According to RPBE, Cl2 adsorbed on bare Pd(111) (coverage 0.95 per nm², reacted: split into 2 × Cl (on Pd), 1 Cl-Cl bond opened) has a shortest bond from adsorbate Cl to surface Pd of 2.48 Å.